crystal	symmetry	system	theory	remark	result
gas-phase reaction Sc(NHMe)3 → ScH(NHMe)2 + HN=CH2	-	-	transition-state theory on ωB97M-V//PBE0-D3(BJ)	not checked against measurements; the saddle lies below the separated products	log10 of the high-pressure-limit rate constant in s⁻¹ at 200 °C -4.5; log10 of the high-pressure-limit rate constant in s⁻¹ at 300 °C -0.5; log10 of the high-pressure-limit rate constant in s⁻¹ at 400 °C 2.3
wurtzite GaN with In on 8.33% of the cation sites	-	(0001) film at -3% biaxial strain, one quasi-random Ga44In4N48 cell, single domain	r2SCAN+rVV10	not checked against measurements	e33 0.53 C/m²; e31 -0.75 C/m²; e15 -0.49 C/m²; e31,f -0.88 C/m²
Ge-doped t-Hf₀.₅Zr₀.₅O₂ (P42/nmc, 6.25% Ge on cation sites)	-	in-plane lattice fixed to the polar phase's (001) plane at -3% biaxial strain, most stable orientation of this phase, one Hf₁₅Zr₁₅Ge₂O₆₄ special quasirandom structure	r2SCAN+rVV10	the tetragonal cell is distorted, and is tetragonal only on average	Ge effective coordination number 4.0; mean bond length of germanium atoms 1.772 Å; Hf effective coordination number 6.2; mean bond length of hafnium atoms 2.099 Å; Zr effective coordination number 6.5; mean bond length of zirconium atoms 2.129 Å
the gas-phase ion-pair formation e⁻ + Zr(OMe)4(CO) → Zr(OMe)4⁻ + CO⁺ + e⁻	-	-	B2GP-PLYP-D3(BJ)//ωB97X-D3(BJ)	not checked against measurements	reaction threshold energy from thermochemistry at 0 K 14.75 eV
TiN(100) (clean surface)	-	reaction MoF6 → MoF6* (between the inhibitors) at a full inhibitor layer of bis(dimethylamino)dimethylsilane (bound by SiMe2(NMe2)2 → SiC4H12N* + C2H6N*; 1.1 per nm²), less one molecule per cell,, lateral cell area 1.78 nm², under 10 Pa of gas	transition-state theory on optB88-vdW//r2SCAN+rVV10	not checked against measurements; a lower path may exist; from a constrained structure, not a true saddle; the top may be a constrained point on the way into the layer; with estimated vibrations	lg(r_net / s⁻¹) per site, competing pathways excluded, T = 250 °C -17.9; lg(r_net / s⁻¹) per site, competing pathways excluded, T = 400 °C -10.7; lg(r_net / s⁻¹) per site, competing pathways excluded, T = 550 °C -6.0
β-Si3N4	P63/m	interstitial H, net spin 0 μB at charge +1 and 1 μB at charge 0, in a metastable form at charge +1	HISS	one charge is never the lowest (negative U)	mass-weighted lattice relaxation ΔQ between the +1 and 0 charge states 1.91 amu^½ Å; maximum atomic displacement between charge states +1 and 0 1.18 Å
hydroxylated monoclinic HfO2(-111), with 2.3 terminal OH and 2.3 bridging OH per nm²	-	reaction O-H* + AlMe2Cl → O-AlMeCl* + CH4 (first ligand exchange), cell area 1.31 nm²	RPBE//r2SCAN+rVV10	not checked against measurements	E(pre-reaction complex) − E(surface) − E(gas-phase reactant) -0.77 eV; E(separated products) − E(separated reactants) -2.25 eV; final-state energy with the by-product desorbed, referenced to the isolated reactants (best site found) -2.73 eV; E(adsorbed products before desorption) − E(separated reactants) -2.17 eV; volatile by-product desorption energy -0.08 eV
rutile TiO2 with 2 Bi for Ti and 1 O vacancy in 12 formula units	-	lowest arrangement found, stress-free, space group Pm, the ideal rutile cell's axes a ≤ b, single domain at 0 K and fixed strain	r2SCAN+rVV10 with PBEsol's Born charges and ε∞	this method missed its lab check; the rutile cell is partly reconstructed; the rutile cell can't hold a distortion that may lower it; functionals disagree on whether it's polar; the cell is polar, so this may be a frozen ferroelectric's response; its symmetry isn't settled; undoped rutile TiO2 comes out much too soft	b-axis relative permittivity between −1 and +1 MV/cm 53.8; induced polarization ΔPb at 1 MV/cm (E ∥ b, polarity with the weaker response) 4.59 μC cm⁻²; energy storage density at 1 MV/cm along b, in the stiffer direction 2.21 J/cm³; b-axis polarisation at 1 MV/cm relative to zero field (softer sense) 4.76 μC cm⁻²; volumetric capacitive energy density at 1 MV cm⁻¹ along b, for the field sign giving the larger induced polarization 2.29 J/cm³